{"compound": "film of Bi(0001) on MoO3(100)", "method": "r2SCAN+rVV10", "remark": "this method failed a lab check: work of separation", "ideal work of separation (W_sep) [J/m^2]": 0.500}